Calculated properties

We ran r2SCAN on Al4Au3AgBa2 [P-4m2] and found that its spectral reflectance R(λ) at 450 nm is 58 %, its spectral reflectance R(λ) at 550 nm is 62 %, its spectral reflectance R(λ) at 633 nm is 64 % and its spectral reflectance R(λ) at 650 nm is 65 %.